DFT results

Crystal  Space group  Method  Shear modulus μ [GPa]  Tensile modulus [GPa]  Poisson's ratio  Volumetric mass density [g/cm³]  Incompressibility K [GPa]  Universal elastic anisotropy (A_U)
La5Ta2O12  C2/m  r2SCAN  55.6  148  0.33  6.98  142  0.16